DFT results

When the (30-31) surface of HoAl3 (space group P63/mmc) is calculated with r2SCAN meta-GGA, the surface energy is 1.33 J/m².
We ran r²SCAN+rVV10 on a (012) slab of Li9MgIrPd7In6 (space group P2) and found that its surface energy is 1.20 J/m².
We ran r²SCAN+rVV10 on the (11-20) surface of HgGa4As4Se (space group R3m) and found that its surface energy is 0.69 J/m².
We ran r²SCAN+rVV10 on a (0001) slab of CsLa2SbTe2 (space group P-3m1) (remark: may be polar) and found that its surface energy is 0.76 J/m².